{"compound": "MgCd2Zn2HgO6", "space_group": "Cm, #8", "method": "DFT (r2SCAN)", "remark": "doubtful: it includes the strain energy of another functional's geometry", "mixing energy relative to MgCd2Zn3O6 and MgCd2Hg3O6 in the Cm structure [meV atom⁻¹]": 1.086}